With PBE, we obtain for Ag4AsI (I4/mmm) a formation energy from the elements of 0.2 eV per atom.

With PBE, we obtain for Y12Ni6In (Im-3) an atomic volume of 24 Å^3/atom.

Calculations on NaGe2 (P-3m1) with PBEsol yield a calculated band-gap energy of 0.0 eV.

With PBE, we obtain for HfWO4 (I-4m2) an atomic volume of 13 Å^3/atom.

With AM05, we obtain for Zr (Ibam) (remark: doubtful: it includes the strain energy of another functional's geometry) a ΔE vs. BCC of -50.06 meV per atom.

Calculations on TaAs (I41md) with SevenNet-0 (machine-learned potential) yield an arithmetic mean of the Voigt and Reuss shear moduli of 48.66 GPa, an isotropic Young's modulus in the Voigt–Reuss–Hill (VRH) scheme of 132.7 GPa, an elastic stiffness coefficient c11 of 246.7 GPa, an elastic stiffness coefficient c12 of 181.4 GPa, an elastic stiffness coefficient c13 of 122.5 GPa and an elastic stiffness coefficient c33 of 170.9 GPa.

With PBEsol, we obtain for Ca3ZnO4 (P4/mmm) (with the lattice vectors of Ca3CdO4) a lowest zone-center optical phonon frequency (negative if imaginary) of -177.1 cm-1.

With RPBE, we obtain for Cu2In2SnSb (P-4m2) (+4.5% biaxial strain parallel to (001)) a calculated band-gap energy of 0.0 eV.

With LDA, we obtain for GeGa2Te4 (R-3m) a formation energy from the elements of -0.2 eV per atom.

With PBE, we obtain for Se (Pmma) a D(E) averaged from about 0.4 eV below to about 0.4 eV above E_F of 0.498 states/eV per atom.

With vdW-DF-cx, we obtain for Fe4AsPCl2 (P4mm) (ferromagnetically ordered) a net magnetic moment μ of 1.1 μ_B/atom.

With PET-MAD-S 1.6 (machine-learned potential), we obtain for Ag5CuSb2 (Pmm2) a bulk elastic modulus of 88 GPa.

Calculations on Ag4PdNiSn2 (Pm) (-1% biaxial strain parallel to (001)) with PBEsol yield a D(E) averaged from about 0.2 eV below to about 0.2 eV above E_F of 0.410 states/eV per atom, a ΔE vs. the undeformed cell of 1.713 meV per atom and an avg. in-plane stress (+ = tension) of -1.247 GPa.

With PBEsol, we obtain for Mo4AlSe8 (F-43m) a D(E) averaged from about 0.4 eV below to about 0.4 eV above E_F of 0.378 states/eV per atom, a spin polarization P close to the Fermi level of -22.41 % and a max. atomic spin moment m_s of 0.199 μ_B.

Calculations on MnP-type NiSi (Pnma) (-3% biaxial strain in the (010) plane) with MACE-MPA-0 (machine-learned potential) yield a ΔE vs. the undeformed cell of 7.776 meV per atom and an avg. in-plane stress (+ = tension) of -3.213 GPa.

With PBE, we obtain for Al2PN (P-4m2) a crystal density of 2.725 g/cc, an average nearest-neighbour interatomic distance of 2.075 Å, an a-axis length of 3.502 Å, a c-axis length of 4.915 Å and a ⟨d_NN⟩ (Al site, 4-fold coordination) of 2.150 Å.